First-principles data

Al₂O₃ (amorphous, 7.2 surface F per nm²), tetrakis(ethylmethylamido)hafnium adsorbed, in-plane cell area 2.22 nm² / r²SCAN+rVV10 (remark: includes a rearrangement of the surface; one patch of a glass that a learned potential made; the slab has a lower form) / d(N_ads–Al_surf), shortest 1.94 angstrom / d(Hf_ads–F_surf), shortest 2.14 angstrom / adsorption-induced elongation of the molecule's longest-stretched Hf-N bond 11 % / net charge of the adsorbed molecule by Bader charge analysis 0.05 e